DFT results

We ran mBEEF on orthorhombic Bi2NiRb2 in Cmcm, #63 and found that its highest spin magnetic moment among all atomic sites is 0.091 Bohr magnetons.
When a (10-10) surface slab of VRbBr3 (approx. thickness 13 Å, K instead of the outermost Rb) is calculated with DFT-HSE06, the highest spin magnetic moment among all atomic sites is 2.662 Bohr magnetons.
When a nanosheet of monoclinic CrPS4 in C2/m, #12 (2L) is calculated with DFT-HSE06, the highest spin magnetic moment among all atomic sites is 2.844 Bohr magnetons.
When a neutral Va_{P} center (next to 4 Ga) in orthorhombic ordered Ga0.75Al0.25P in I212121, #24 (calculated in a cell of 32 atoms) is calculated with DFT-r2SCAN, the highest spin magnetic moment among all atomic sites is 0.075 Bohr magnetons.